Computed values

Task: estimate the revTPSS result for Sc2Zr2Cd (space group I4/mmm, tetragonal) (remark: doubtful: it includes the strain energy of another functional's geometry).
Answer: formation energy -0.13 eV/atom